First-principles data

Fe2Pt3Cu2 in C2/m was studied in DFT-r2SCAN, where its density of states within about 0.2 eV of the Fermi level equals 0.662 states/eV per atom, its spin polarisation near the Fermi level equals -53.15 % and its largest spin moment on one atom equals 3.229 μB.
C6H16Ga2Cl4N2 in P-1 was studied in HSE06+BSE, where its binding energy of the lowest direct exciton equals 1.887 eV, its energy of the lowest bright exciton equals 4.880 eV and its refractive index at 589 nm with excitons equals 1.738.
magnesium hexafluorogermanate in P-31c was studied in DFT-r2SCAN (remark: doubtful), where its hole mass (harmonic mean over directions) equals 7.313 m_e.
Within PET-OMat-S (machine-learned potential), Y4N3 in R-3m is found to have a volume of 17.4 Å³/atom.
La3Pb7 in Cmmm was studied in DFT-HSE06, where its energy of formation equals -0.58 eV/atom.
C8H9NSe in P-1 (+1.5% (001) biaxial strain, out-of-plane dimension fixed) was studied in MS-B86bl, where its calculated band gap equals 2.34 eV.
Within TM, Cd3PbS3Se in P4/mmm is found to have a reflectance at 589 nm of 37.66 %, a refractive index at 589 nm of 3.957, an extinction coefficient at 589 nm of 0.906, a refractive index at 193 nm of 1.386 and an extinction coefficient at 193 nm of 1.760.
Ca2PdIr3Ge2P2 in C2 was studied in DFT-r2SCAN, where its density equals 9.409 g/cm³, its mean distance to the nearest neighbour equals 2.543 Å, its lattice constant a equals 5.805 Å, its lattice constant b equals 10.15 Å, its lattice constant c equals 5.814 Å and its β of the conventional cell equals 90.51 °.